Calculated properties

C segregated interstitially to the Σ9 (114)[1-10] STGB in bcc Mo, 36-site bicrystal, 4.5 Å wide at its narrowest, GBs every 14 Å, one C atom per 0.21 nm² of GB, strained along the GB normal at 0 K with lateral lattice constants fixed, ε = 0 at the pristine bicrystal length, positive = tensile | RPBE | normal stress (at 18% strain): 33.8 GPa